The reaction OH(surface) + HBr(g) → Br(surface) + H2O(g) on hydroxylated MgO(111) with 9.8 of its 13.1 bridging OH groups per nm² replaced by Br (0.92 nm² surface cell) was studied in rev-vdW-DF2//r2SCAN+rVV10 (remark: not checked against measurements; a rebuilt layer, which a real surface needn't reach), where its coverage-averaged reaction energy, 0 → this coverage equals 0.33 eV and its avg. reaction energy, initial coverage 6.6 nm⁻², final coverage as stated equals 0.44 eV. Ti on the La site in A-La$_2$O$_3$ (charge 0, spin 1/2, about Cs symmetry, nucleus: O with 1 Ti at 1.98 Å and 3 La at 2.36 to 2.37 Å, 1.98 Å from the atom with the most spin) was studied in PBEsol on HSE06 geometries (remark: the sign means little, as η is near 1), where its ¹⁷O quadrupole coupling constant equals -1.77 MHz. Within ωB97M-V/C-PCM//B3LYP-D4 with no outer waters, the reaction [Co(H$_2$O)$_6$]²⁺ + C$_6$H$_{18}$N$_4$ ⇌ [Co(C$_6$H$_{18}$N$_4$)(H$_2$O)$_2$]²⁺ + 4 H$_2$O in aqueous solution (ligand, in any protonation state: triethylenetetramine) (remark: the same calculation in ωB97M-V/SMD missed its lab check) is found to have a log₁₀ K$_{bind}$ (25 °C) of 29.4. Within DD-PBE0 on HSE06 geometries, B on Si's site next to interstitial Na in α-quartz SiO2 in P3221 (charge -1, spin 1/2, about C1 symmetry, nucleus: O with 2 Si at 1.62 to 1.63 Å, 3.26 Å from the atom with the most spin) (remark: this charge is never the stable one) is found to have a ¹⁷O A$_{iso}$ of -18.1 MHz, an anisotropic ¹⁷O hyperfine coupling constant b (A∥ = a + 2b) of -2.76 MHz, a ¹⁷O quadrupole coupling constant of -5.70 MHz and a Voronoi spin population of the atom of 0.036 electrons. Within PBEsol, diffusion of the Al$_\text{Pt}$-Vac$_\text{Pt}$ complex in Pt (path: the lowest for long-range travel) (remark: this method missed its lab check) is found to have a migration volume (positive if pressure raises the barrier) of 2.2 Å3, a minimum ∂E$_m$/∂ε$_{biax}$ over orientations, (111) plane, tensile strain positive of -57 meV/%, a maximum ∂E$_m$/∂ε$_{biax}$ over orientations, (111) plane, tensile strain positive of -14 meV/%, a (∂E$_m$/∂ε)_min over orientations, uniaxial stress along [100], tension positive of -79 meV/% and a (∂E$_m$/∂ε)_max over orientations, uniaxial stress along [100], tension positive of 30 meV/%. Within a mean-field microkinetic model on optB88-vdW//rev-vdW-DF2 (worse than guessing on published processes), thermal ALD of Ni on Ni(111) from Ni(Me-amd)2, then AlH3(N(CH3)3) (doses: 10 Pa for 2 s then 100 Pa for 10 s, with 5 s purges, Me-amd: N,N'-dimethylacetamidinate) (remark: this model missed its lab check; the model has no sink for the precursor's carbon, so any that stays limits growth; the cycles deposit an excess of the co-reactant's metal, off the film's composition, with solid AlN favoured; the co-reactant alone keeps depositing its own metal) is found to have a net growth per cycle of nickel at a deposition temperature of 400 °C of 2.1 atoms/nm². The band of the Si-O stretch of OH bonded to Si (mixed with the motion of the slab's own bonds; the lower in wavenumber of 2 such; 7 modes per cell) at the reacting site before the step O-H* + HfCl4 → O-HfCl3* + HCl on OH/Si(111) at 1 ML coverage (one OH atop each surface Si) (cell area 1.2 nm²) was studied in PBEsol (remark: not checked against measurements; an idealized termination), where its IR intensity per cell from the dynamic dipole normal to the surface equals 0.5 km/mol. The ligand transfer F* + B(NMe2)3 → NMe2* + BF(NMe2)2, which hands NMe2 to a top Ga atom (originally bonded to 3 F and 2 O) on fluorinated β-Ga$_2$O$_3$(010) with 11.6 F/nm² (1.37 nm² surface cell) was studied in HSE06-D3(BJ)//r2SCAN+rVV10 (remark: not checked against measurements; the surface is metastable, as it has a lower form), where its energy of the most stable bound configuration located relative to reactants at infinite separation equals -2.13 eV and its ΔE (most strongly bound state found → separated products) equals 0.96 eV.